| crystal | space group | case | theory | result | experimental value |
|---|---|---|---|---|---|
| orthorhombic LaAg | Pnma, orthorhombic | - | r2SCAN meta-GGA | ρ_calc 7.15 g/cm3; crystal binding energy relative to isolated atoms 3.67 eV per atom; D(EF) 0.62 per eV per atom | - |
| rhombohedral rubidium lead fluoride | R3c, rhombohedral | - | r2SCAN+rVV10 | ρ_calc 5.84 g/cm3; energy above the convex hull of competing phases 24 meV/atom; crystal binding energy relative to isolated atoms 4.03 eV per atom | - |
| monoclinic CsKCoO₃ | P2₁/m, monoclinic | - | r2SCAN+U | ρ_calc 3.85 g/cm3; energy above the convex hull of competing phases 25 meV/atom | - |
| tetragonal LiFeP | P4/nmm, tetragonal | - | DFT (PBEsol) | ρ_calc 4.02 g/cm3; D(EF) 0.51 per eV per atom | - |
| KLiF2 | Pna21 | - | r2SCAN meta-GGA | ρ_calc 2.50 g/cm3; energy above the convex hull of competing phases 54 meV/atom; crystal binding energy relative to isolated atoms 4.04 eV per atom | - |
| cubic Eu₃AsI₃ | I4₁32, cubic | - | r2SCAN+rVV10 | ρ_calc 5.94 g/cm3; energy above the convex hull of competing phases -22 meV/atom; crystal binding energy relative to isolated atoms 3.86 eV per atom; D(EF) 0.18 per eV per atom | - |
| KTl2VO4 | P21/m | - | r2SCAN+rVV10 | ρ_calc 6.13 g/cm3; crystal binding energy relative to isolated atoms 4.67 eV per atom | - |
| CuAu-type LiBi | - | no spin | r2SCAN meta-GGA | ρ_calc 7.50 g/cm3; crystal binding energy relative to isolated atoms 2.33 eV per atom; D(EF) 0.31 per eV per atom | LiBi (tetragonal, P4/mmm): density 7.43 g/cm³ (X-ray) |
| low-temperature orthorhombic La₂NiO₄ | - | - | r2SCAN+U | ρ_calc 6.96 g/cm3; energy above the convex hull of competing phases 10 meV/atom | La2NiO4 (Fmmm): density 7.02 g/cm³ (powder, 298 K, from literature cell parameters, X-ray density) |
| cubic Rb₂LiBiF₆ | Fm-3m, cubic | - | r2SCAN meta-GGA | ρ_calc 5.11 g/cm3; energy above the convex hull of competing phases 39 meV/atom; crystal binding energy relative to isolated atoms 3.92 eV per atom | - |
| tetragonal SrPd₂Cd₂ | I4/mmm, tetragonal | - | r2SCAN+rVV10 | ρ_calc 7.80 g/cm3; energy above the convex hull of competing phases 46 meV/atom; crystal binding energy relative to isolated atoms 3.19 eV per atom; D(EF) 0.32 per eV per atom | - |
| AgRuF6 | P42/mcm | - | DFT (PBE) | ρ_calc 4.47 g/cm3; energy above the convex hull of competing phases -84 meV/atom; crystal binding energy relative to isolated atoms 3.64 eV per atom | - |
| trigonal KNa₅O₃ | P-3m1, trigonal | - | r2SCAN meta-GGA | ρ_calc 2.44 g/cm3; energy above the convex hull of competing phases 18 meV/atom; crystal binding energy relative to isolated atoms 2.95 eV per atom | - |
| orthorhombic Cs₂CdTe₂ | Ibam, orthorhombic | - | DFT (PBE) | ρ_calc 4.43 g/cm3; crystal binding energy relative to isolated atoms 2.32 eV per atom | - |
| triclinic RbAg₂NbS₄ | P-1, triclinic | - | r2SCAN meta-GGA | ρ_calc 4.04 g/cm3; energy above the convex hull of competing phases 18 meV/atom; crystal binding energy relative to isolated atoms 3.96 eV per atom | - |
| Ba2LaInO5 | Ima2 | - | r2SCAN meta-GGA | ρ_calc 5.86 g/cm3; energy above the convex hull of competing phases 73 meV/atom; crystal binding energy relative to isolated atoms 5.48 eV per atom | - |